DFT results

crystal, theory, length of the breaking Al-N bond in the transition state [angstrom], magnitude of the TS imaginary frequency with the slab atoms held fixed [1/cm], net QTAIM charge on the adsorbate in the transition state [e], ZPE difference between transition state and initial state [eV]
reaction Al(N(CH3)2)2(CH3)* → Al(N(CH3)2)(CH3)* + N(CH3)2* on Al-terminated γ-TiAl(110), rev-vdW-DF2, 2.98, 114, -1.26, -0.05